DFT results

compound & symmetry & functional & DOS within ~0.2 eV of E_F [states/eV per atom] & spin polarisation near the Fermi level [%] & largest on-site spin moment [μ_B] \\
\hline
Mn1 Ni2 O6 Ta1 & R3 & AM05 & 0.376 & 95.05 & 3.538 \\